DFT-PBEsol gives scandium tantalate (ScTaO4) in P-1 (under uniaxial strain of +0.5% in the [100] direction) a lowest zone-center optical phonon frequency (negative if imaginary) of 126.6 cm-1, an average high-frequency dielectric constant of 5.468 and a polarization-averaged long-wavelength refractive index of 2.338. DFT-PBE gives IGZO (InGaZnO4) in R3m a lowest zone-center optical phonon frequency (negative if imaginary) of 85.95 cm-1. rigid-ion Morse (force field) gives SnGeSi2O8 in Imm2 a lowest zone-center optical phonon frequency (negative if imaginary) of -207.9 cm-1. DFT-PBEsol gives NiPd in P4/nmm a lowest zone-center optical phonon frequency (negative if imaginary) of 118.9 cm-1. PET-OMat-S (machine-learned potential) predicts that Au3Ag2 in P4/mmm has a lowest zone-center optical phonon frequency (negative if imaginary) of 35.67 cm-1. MEAM (force field) predicts that dhcp aluminum has a lowest zone-center optical phonon frequency (negative if imaginary) of 93.13 cm-1. PET-MAD-S 1.6+D3(BJ) (machine-learned potential) gives ordered Hf0.5Zr0.5F4 in P2 a lowest zone-center optical phonon frequency (negative if imaginary) of 105.4 cm-1. DFT-PBE gives Al2PAs in R3m (+2.4% biaxial strain in the (0001) plane, other dimensions held) a lowest zone-center optical phonon frequency (negative if imaginary) of 93.67 cm-1 and an average high-frequency dielectric constant of 9.029. PBE+D3(BJ) gives SnTeO4 in Cmmm a lowest zone-center optical phonon frequency (negative if imaginary) of 84.31 cm-1. DFT (r2SCAN) predicts that LaCd2 in P6/mmm has a lowest zone-center optical phonon frequency (negative if imaginary) of 74.07 cm-1. PET-OMAD-S (machine-learned potential) gives Y2Sc2InN5 in R3m a lowest zone-center optical phonon frequency (negative if imaginary) of 86.69 cm-1. PET-OMAD-S (machine-learned potential) gives TaV2RuCN3 in P3m1 a lowest zone-center optical phonon frequency (negative if imaginary) of 94.66 cm-1. DFT-PBEsol gives ordered Si0.375Ge0.625 in P-43m a lowest zone-center optical phonon frequency (negative if imaginary) of 81.13 cm-1. PBE+D3(BJ) predicts that gadolinium oxybromide (GdOBr) in P4/nmm (ε_biax = -1% in the (001) plane) has a lowest zone-center optical phonon frequency (negative if imaginary) of 80.75 cm-1. PET-OMAD-S (machine-learned potential) predicts that TaVN2 in Imm2 has a lowest zone-center optical phonon frequency (negative if imaginary) of 265.5 cm-1. DFT-PBE gives Al4P2AsSb in R3m a lowest zone-center optical phonon frequency (negative if imaginary) of 50.63 cm-1.